Computed values

amorphous InGaZnO4 with a low mass density of 5.53 g cm⁻³, Ga atom (bonded to 4 O at 1.81 to 1.86 Å), defect-free, quenched sample 6
functional: HSE06 on r²SCAN geometries
remark: such values missed their lab check; a learned potential made the glass
quadrupole interaction constant C_Q of the ⁷¹Ga nucleus: 7.8 MHz

methylated amorphous SiO2 with 2.8 Si-CH3/nm² and 1.4 OH/nm² (model of SiOCH), reaction O-H* + HfCp2Me2 → O-Hf(C5H5)2Me* + CH4 (HfCp2Me2 = bis(cyclopentadienyl)dimethylhafnium), 1.45 nm² cell, gas at 10 Pa
functional: transition-state theory on r²SCAN+rVV10
remark: not checked against measurements; one patch of a glass that a learned potential made; the slab may have a lower form
Arrhenius activation energy for product desorption into the gas phase at 250 °C: 0.05 eV
lg(A/s⁻¹), desorption of the gaseous product, T = 250 °C: 12.4
base-10 logarithm of the product desorption rate constant in s⁻¹ at 250 °C: 11.9